{"compound": "PtIrNi₁₄", "space_group": "Amm2", "method": "r2SCAN", "density of states at the Fermi energy including spin-orbit interaction [per eV per atom]": 1.07, "SOC-corrected cohesive energy [eV per atom]": 4.70}
{"compound": "FeNi5Pt6", "space_group": "Immm", "method": "r2SCAN", "⟨q_Bader⟩(Fe) [e]": 0.94, "⟨q_Bader⟩(Ni) [e]": 0.40, "⟨q_Bader⟩(Pt) [e]": -0.49}
{"compound": "Cu₂AcYGe₂", "space_group": "P-3m1", "method": "r2SCAN", "Y-site V_zz [×10²¹ V/m²]": -0.07, "asymmetry parameter of the electric field gradient at Y": 0.00, "Ac-site V_zz [×10²¹ V/m²]": -13.5, "asymmetry parameter of the electric field gradient at Ac": 0.00, "Cu-site V_zz [×10²¹ V/m²]": 7.49, "asymmetry parameter of the electric field gradient at Cu": 0.00}
{"compound": "HfVCl6", "space_group": "P-31c", "method": "r2SCAN+U+rVV10 shifted to the HSE06 gap", "threshold energy for direct absorption of 1 per micrometer [eV]": 3.33, "theoretical absorption edge offset above E_g [eV]": 0.05, "threshold energy for direct absorption of 10 per micrometer [eV]": 3.45, "α_dir(589 nm) [per μm]": 0.00, "η_max of an ideal 0.5 μm thick solar cell (direct transitions only) [%]": 1.8}
{"compound": "Ga₂InMg₈", "space_group": "C2/m", "method": "r2SCAN", "C11 [GPa]": 63.6, "C12 [GPa]": 31.3, "C13 [GPa]": 29.4, "C22 [GPa]": 81.4, "C23 [GPa]": 33.7, "C33 [GPa]": 79.4}
{"compound": "NpBi₃Cs₃Se₈", "space_group": "R-3m", "method": "r2SCAN+rVV10", "E_hull [meV per atom]": 0.0, "crystal binding energy relative to isolated atoms [eV per atom]": 3.51, "theoretical density [g cm⁻³]": 5.96, "E_form (SOC) [eV per atom]": -1.009}
{"compound": "Ag₂O₂F₃", "space_group": "P-1", "method": "HSE06", "theoretical electronic band gap [eV]": 0.33}
{"compound": "Pd₇Fe₅", "space_group": "C2/m", "method": "r2SCAN", "total magnetic moment per atom [μB/atom]": 1.48}
{"compound": "Re₂PdBa₄O₁₂", "space_group": "C2/m", "method": "r2SCAN + spin-orbit coupling", "valence-band spin splitting Δ_v [meV]": 0.00, "valence-band spin-splitting coefficient α [eV Å]": 0.00, "conduction-band spin splitting [meV]": 0.00, "spin-splitting parameter α of the conduction band [eV Å]": 0.00}
{"compound": "SnSrBa", "space_group": "P-62m", "method": "r2SCAN", "mean atomic volume [Å³ per atom]": 41.6}
{"compound": "ErTl₃Br₆", "space_group": "C2", "method": "r2SCAN+rVV10", "electron effective mass along an axis tilted 6 degrees from [101] [m₀]": 0.58, "electron effective mass along [10−1] [m₀]": 0.75, "m_e*[010] [m₀]": 0.87}
{"compound": "Co₂LiTeO₆", "space_group": "P1", "method": "r2SCAN+U", "effective mass of electrons [m₀]": 5.50}
{"compound": "Zn₂Pt₉Zr", "space_group": "P4/mmm", "method": "r2SCAN", "unscreened Drude plasma energy [eV]": 4.53, "smallest principal Drude plasma energy ħω_p [eV]": 3.45, "solar absorptance of an opaque sample [%]": 38, "luminous transmittance of a 10 nm thick film [%]": 11, "width of the hyperbolic region [eV]": 0.00, "⟨ε_2^inter⟩ (800–2500 nm)": 37}
{"compound": "Pt₃Co", "space_group": "P4/mmm", "method": "r2SCAN", "PDOS(E_F) of cobalt 3d orbitals per eV per atom of Co": 1.04, "PDOS(E_F) of platinum 5d orbitals per eV per atom of Pt": 0.58}
{"compound": "CdAt2", "space_group": "R-3m", "method": "r2SCAN + spin-orbit coupling", "r2SCAN band gap with spin-orbit coupling [eV]": 1.06}
{"compound": "PtPd₄Ca₅", "space_group": "P4/mmm", "method": "r2SCAN", "remark": "metallic, and in good metals electrons carry most of the heat", "Pugh's ratio B/G": 2.56, "v_l [km s⁻¹]": 3.92, "transverse wave speed c_T [km s⁻¹]": 1.99, "average speed of sound [km s⁻¹]": 2.23, "Debye temperature T_D [K]": 239, "lower limit of lattice thermal conductivity [W/(m·K)]": 0.57}
{"compound": "CoYbB₅O₁₀", "space_group": "P2₁/c", "method": "r2SCAN+U", "magnitude of the Yb spin magnetic moment with spin-orbit coupling [Bohr magnetons]": 0.85, "magnitude of the Co spin magnetic moment with spin-orbit coupling [Bohr magnetons]": 2.61}
{"compound": "Mg2Zn2In", "space_group": "P4/mbm", "method": "r2SCAN", "reflectance trough wavelength [nm]": 550, "reflectivity at the dip wavelength [%]": 64}
{"compound": "GaCr₆ScGe₅", "space_group": "Pm", "method": "r2SCAN", "Sc-site V_zz [×10²¹ V/m²]": 0.98, "asymmetry parameter of the electric field gradient at Sc": 0.15, "magnitude of e²qQ/h at the Sc site [MHz]": 5.21, "highest-frequency Sc NQR line [MHz]": 1.11, "Ga-site V_zz [×10²¹ V/m²]": -14.0, "asymmetry parameter of the electric field gradient at Ga": 0.22}
{"compound": "SnGa₃Ti₁₂", "space_group": "Pmmm", "method": "r2SCAN", "mean atomic volume [Å³ per atom]": 16.7}
{"compound": "WTaBa₂O₆", "space_group": "Fm-3m", "method": "r2SCAN+U", "maximum sphere-projected spin moment [Bohr magnetons]": 1.40}
{"compound": "BaLiCs₂Br₅", "space_group": "Cmc2₁", "method": "r2SCAN+rVV10", "effective electron mass in the a direction [m₀]": 0.51, "electron mass parallel to the c-axis [m₀]": 0.78, "m_e*[010] [m₀]": 5.5}
{"compound": "ZnLiK₂F₆", "space_group": "Fm-3m", "method": "r2SCAN", "mean Zn spin moment together with the spin it induces in its surroundings [Bohr magnetons]": 1}
{"compound": "Sc2O2S", "space_group": "P-3m1", "method": "r2SCAN", "Sc-site V_zz [×10²¹ V/m²]": 0.71, "asymmetry parameter of the electric field gradient at Sc": 0.00, "magnitude of e²qQ/h at the Sc site [MHz]": 3.75, "highest-frequency Sc NQR line [MHz]": 0.804, "O-site V_zz [×10²¹ V/m²]": -1.90, "asymmetry parameter of the electric field gradient at O": 0.00}